hybrid DFT (HSE06) predicts that Al on La's site next to N on O's site in hexagonal La2O3 (P-3m1) (charge 0, spin 1/2, on the O site with 6 La at a mean 2.73 Å, about Cs symmetry, nucleus: La with 6 O at 2.38 to 2.75 Å and 1 N at 2.70 Å, 2.7 Å from the atom with the most spin, mean of 2 alike) (remark: this charge is never the stable one; the isotropic part lacks core polarization) has a principal ¹³⁹La hyperfine coupling of smallest magnitude of -11.6 MHz, a ¹³⁹La A-tensor principal component (intermediate in magnitude) of -18.8 MHz and a largest-magnitude principal value of the ¹³⁹La hyperfine tensor of -21.9 MHz. hybrid DFT (HSE06) gives the Sc–La complex (Sc(Hf)–La(Hf)) in monoclinic hafnium(IV) oxide (P2₁/c) (charge -1, spin 1/2, about C1 symmetry, nucleus: La with 7 O at 2.23 to 2.47 Å, part of the defect, 2.35 Å from the atom with the most spin) (remark: this charge is never the stable one; the isotropic part lacks core polarization) a principal ¹³⁹La hyperfine coupling of smallest magnitude of 107 MHz, a ¹³⁹La A-tensor principal component (intermediate in magnitude) of 108 MHz and a largest-magnitude principal value of the ¹³⁹La hyperfine tensor of 222 MHz. hybrid DFT (HSE06) gives La on Zr's site next to a vacancy of O in monoclinic ZrO2 (P21/c) (charge 0, spin 1/2, on the O site with 3 Zr at a mean 2.09 Å, about C1 symmetry, nucleus: La with 7 O at 2.24 to 3.13 Å, part of the defect, 3.38 Å from the atom with the most spin) (remark: hardly checked against measurements for such a metal; the isotropic part lacks core polarization) a principal ¹³⁹La hyperfine coupling of smallest magnitude of 294 MHz, a ¹³⁹La A-tensor principal component (intermediate in magnitude) of 301 MHz and a largest-magnitude principal value of the ¹³⁹La hyperfine tensor of 415 MHz. hybrid DFT (HSE06) gives the La–Al complex (La(Zr)–Al(Zr)) in HfZrO₄ (hafnium zirconate) (Pc) (polar orthorhombic phase, Hf and Zr in alternate (001) planes, charge -1, spin 1/2, about C1 symmetry, nucleus: La with 8 O at 2.31 to 2.90 Å, part of the defect, 4.48 Å from the atom with the most spin) (remark: this charge is never the stable one; the isotropic part lacks core polarization) a principal ¹³⁹La hyperfine coupling of smallest magnitude of 48.1 MHz, a ¹³⁹La A-tensor principal component (intermediate in magnitude) of 48.7 MHz and a largest-magnitude principal value of the ¹³⁹La hyperfine tensor of 119 MHz.